{"compound": "PdSrGe", "space_group": "I4₁md", "method": "r²SCAN", "light transmittance τv of a 10 nm layer [%]": 35}
{"compound": "Cu₂YAs₂O₄Te₂", "space_group": "C2/m", "method": "r²SCAN", "light transmittance τv of a 10 nm layer [%]": 58}
{"compound": "GaAg₃Sr₂", "space_group": "Pmm2", "method": "r²SCAN", "light transmittance τv of a 10 nm layer [%]": 39}
{"compound": "Al₂PtBa", "space_group": "R-3m", "method": "r²SCAN", "light transmittance τv of a 10 nm layer [%]": 48}
{"compound": "TaSbSe₄", "space_group": "C2/m", "method": "r²SCAN+rVV10", "light transmittance τv of a 10 nm layer [%]": 45}
{"compound": "Pd₂SrBaP₂", "space_group": "P-3m1", "method": "r²SCAN", "light transmittance τv of a 10 nm layer [%]": 49}
{"compound": "CaSb", "space_group": "P-62m", "method": "r²SCAN+rVV10", "light transmittance τv of a 10 nm layer [%]": 54}
{"compound": "RuCa₃C₄", "space_group": "C2/m", "method": "r²SCAN", "light transmittance τv of a 10 nm layer [%]": 41}